Computed values

Calculations on Fm-3m BaTe(100) on P21/c Bi2O3(10-1) with r2SCAN+rVV10 with HSE06 band edges yield a hole barrier from BaTe into Bi$_{2}$O$_{3}$ of 1.28 eV and an electron barrier from Bi$_{2}$O$_{3}$ into BaTe of 0.262 eV.

With r2SCAN+rVV10, we obtain for Fm-3m Cu(111) on Fm-3m ThSe(100) a work of separation per unit area of 1.85 J/m2, a minimum atom–atom distance between film and substrate of 2.69 Å and a work function of Cu minus that of ThSe of 2.28 eV.

Calculations on the cubic GaSb(111)B/hexagonal WSe$_{2}$(0001) interface, lattice match 2 with r2SCAN+rVV10 yield a work of separation per unit area of 0.261 J/m2, a minimum atom–atom distance between film and substrate of 2.82 Å and an interface dipole (ID) of 0.454 eV.

With r2SCAN+rVV10, we obtain for the cubic CsF(100)/tetragonal BaSe$_{3}$(100) interface a work of separation per unit area of 0.163 J/m2, a minimum atom–atom distance between film and substrate of 3.18 Å and an interface dipole (ID) of -0.159 eV.

With r2SCAN+rVV10 with HSE06 band edges, we obtain for Pm-3m YPt3(110) on Pbcn CaB2O4(001) (remark: this method failed a lab check: a barrier's change between two metals on one substrate) an electron barrier height of 3.06 eV and a hole barrier height of 4.16 eV.

Calculations on P63/mmc Re(10-10) on P42/mnm GeO2(100) with r2SCAN+rVV10 with HSE06 band edges (remark: this method failed a lab check: a barrier's change between two metals on one substrate) yield an electron barrier height of -0.225 eV and a hole barrier height of 3.97 eV.

With r2SCAN+rVV10 with HSE06 band edges, we obtain for P-421m BaS3(101) on P21/c BaO2H2(001) a hole barrier from BaS$_{3}$ into BaO$_{2}$H$_{2}$ of 2.24 eV and an electron barrier from BaO$_{2}$H$_{2}$ into BaS$_{3}$ of -1.78 eV.

Calculations on Si$_{1-x}$Ge$_{x}$ (x = 0.15625)/Si$_{1-x}$Ge$_{x}$ (x = 0.5), (001) orientation, at the in-plane lattice constant of Si$_{0.5}$Ge$_{0.5}$ with HSE06 with spin–orbit coupling yield an electron barrier from Si$_{0.84375}$Ge$_{0.15625}$ into Si$_{0.5}$Ge$_{0.5}$ of 0.312 eV, a hole barrier from Si$_{0.84375}$Ge$_{0.15625}$ into Si$_{0.5}$Ge$_{0.5}$ of -0.192 eV, a theoretical E$_{g}$(Si$_{0.84375}$Ge$_{0.15625}$) of 0.849 eV and a theoretical E$_{g}$(Si$_{0.5}$Ge$_{0.5}$) of 0.968 eV.